Computed values

At the DFT-PBEsol level, W2RuIr (No. 139) shows a calculated band-gap energy of 0.00 eV.
At the LDA+U level, Ni2As2O7 (No. 12) (under 15 GPa pressure) shows a calculated band-gap energy of 2.73 eV.